Simulation summary

Task: estimate the transition-state theory on rev-vdW-DF2//r2SCAN+rVV10 result for the reaction O-SiHMe2* + NH3 → O-SiMe2(NH2)* + H2 (co-reactant's ligand exchange; following O-H* + SiH2Me2 → O-SiHMe2* + H2; the grafted Si is bonded to one O of the surface) on low-cristobalite SiO2(101) carrying 4.9 single (Q³) SiOH groups per 100 Å² (in-plane supercell area of 1.63 nm²) (remark: r2SCAN+rVV10 missed its lab check on barriers).
Answer: log10 of the pseudo-first-order rate constant (s⁻¹) for reaction of a free site with the gas at 1 Torr and 100 °C -8.0, log10 of the pseudo-first-order rate constant (s⁻¹) for reaction of a free site with the gas at 1 Torr and 200 °C -6.2, log10 of the pseudo-first-order rate constant (s⁻¹) for reaction of a free site with the gas at 1 Torr and 300 °C -5.1, log10 of the pseudo-first-order rate constant (s⁻¹) for reaction of a free site with the gas at 1 Torr and 400 °C -4.2, base-10 log of the elementary-step rate constant, in s⁻¹, from the adsorbed initial state at 100 °C -6.8 and base-10 log of the elementary-step rate constant, in s⁻¹, from the adsorbed initial state at 200 °C -3.2